compound & space group & case & method & remark & result \\
\hline
AlCaGeLaN$_{4}$ & No. 4 & - & HSE & - & volume per atom 13.5 Å³ per atom \\
Hf6C2N5 & C2/m & - & r²SCAN & - & orientationally averaged coefficient of linear thermal expansion α$_{L}$ at 300 K from fully quasiharmonic r²SCAN calculations 6.5 ×10⁻⁶ K⁻¹; proportion of the positive part of the thermal expansion coefficient α at 300 K cancelled by phonons with Grüneisen parameter γ < 0, from the r2SCAN functional 0.00 % \\
Ca2CdO3 & C2/m & - & an optimally tuned hybrid (PBE-based, with a spin-orbit correction) & - & computed difference between the minimum direct gap and the fundamental gap with the optimally tuned hybrid functional 0.27 eV \\
Sr2RuO5 & Pnma & - & r²SCAN & - & volumetric mass density 5.57 g/cm^3; energy relative to competing phases 14 meV/atom; cohesive energy of the solid 5.17 eV per atom \\
Al$_{3}$HO$_{5}$ & No. 9 & - & r²SCAN & - & E$_{form}$ -2.92 eV per atom \\
Cd$_{4}$GeS$_{6}$(201) slab & No. 9 & - & r²SCAN & - & surface energy γ 0.44 J m-2 \\
TlCu7Al6O14 & R-3 & - & r²SCAN & - & shear elastic modulus 73 GPa; Young's modulus E 193 GPa \\
Cu$_{9}$GaMg$_{2}$Sn$_{4}$Te$_{16}$ & No. 111 & - & r2SCAN+rVV10 & - & net magnetization 0.00 Bohr magnetons per atom \\
AlTcTi$_{2}$(102) slab & No. 123 & - & r²SCAN & - & work function Φ 4.51 eV \\
NiMnO2 & R-3m & - & r²SCAN & - & computed minimum direct band gap 2.09 eV \\
BiGeNi$_{5}$ & No. 139 & - & DFT-LDA & - & volumetric mass density 11.00 g/cm^3; density of states at the Fermi level 0.70 per eV per atom \\
Mg4W3TeO16 & P2 & neutral O vacancy, O-rich & HSE & - & E$_{form}$ 2.24 eV \\
MgPTe$_{3}$ & No. 148 & - & r2SCAN+rVV10 & - & net magnetization 0.00 Bohr magnetons per atom \\
Mn2Fe3 & C2/c & - & r²SCAN & - & net magnetization 3.17 Bohr magnetons per atom \\
Y2ZnTe4 & Pnma & - & HSE & - & computed minimum direct band gap 1.72 eV; computed energy gap including spin-orbit interaction 1.41 eV; volumetric mass density 5.27 g/cm^3; energy relative to competing phases 38 meV/atom \\
C$_{4}$Cr$_{4}$Pa & No. 87 & - & r²SCAN & - & volumetric mass density 8.18 g/cm^3; energy relative to competing phases -42 meV/atom; cohesive energy of the solid 5.83 eV per atom; density of states at the Fermi level 0.52 per eV per atom \\
Nd2MgNiO6 & P21/c & - & HSE & 4f levels left out & computed minimum direct band gap 2.90 eV \\
rocksaline MgMoN$_{2}$ & - & - & r2SCANh & - & computed E$_{g}$ 1.28 eV \\
Ag5Au2In5(SO4)12 & P-1 & - & HSE & - & volume per atom 15.4 Å³ per atom \\
Be$_{4}$NaNbO$_{7}$ & No. 186 & - & r²SCAN & - & net magnetization 0.00 Bohr magnetons per atom \\
NH$_{4}$C$_{2}$HO$_{4}$N$_{6}$ & No. 14 & - & HSE & - & computed minimum direct band gap 3.29 eV \\
I$_{36}$O$_{14}$Pb$_{19}$RuTi$_{6}$ & No. 143 & - & r²SCAN & - & computed E$_{g}$ 1.57 eV \\
C$_{2}$MoZr & No. 194 & - & r²SCAN & - & volumetric mass density 7.68 g/cm^3; energy relative to competing phases -8 meV/atom; cohesive energy of the solid 7.23 eV per atom; density of states at the Fermi level 0.03 per eV per atom \\
C$_{6}$HfMo$_{3}$Ti$_{2}$ & No. 182 & - & r²SCAN & - & volume per atom 10.5 Å³ per atom \\
O$_{24}$Pb$_{4}$Pt$_{3}$Sn$_{5}$(20$\bar{1}$) slab & No. 3 & - & r²SCAN & - & surface energy γ 1.19 J m-2 \\
Na2MgSbBr & P-3m1 & - & optB86b-vdW & - & computed E$_{g}$ 0.87 eV \\
C$_{2}$CrV & No. 166 & - & r²SCAN & - & maximum local moment m$_{max}$ 1.74 μB; magnetic polarization J 0.00 T; absolute DOS spin polarization at E$_{F}$ 0.00 %; energy gain of the FM state over the most stable alternative spin configuration -15 meV per magnetic atom \\
Au$_{3}$CaNb$_{2}$O$_{30}$Ta$_{9}$ & No. 146 & - & r²SCAN & - & E$_{form}$ -2.75 eV per atom \\
Ba2Sr3NiCu4 & Cmcm & - & r²SCAN & - & bulk modulus 24 GPa \\
KNaSe$_{4}$SiZn & No. 125 & - & r2SCAN+rVV10 & - & volumetric mass density 4.14 g/cm^3; energy relative to competing phases 29 meV/atom; cohesive energy of the solid 3.40 eV per atom \\
GeOs$_{2}$Si$_{2}$(100) slab & No. 60 & - & GGA-PBEsol & may be polar & surface energy γ 2.29 J m-2 \\
CdCu$_{4}$Tb & No. 216 & - & r²SCAN & - & E$_{form}$ -0.26 eV per atom \\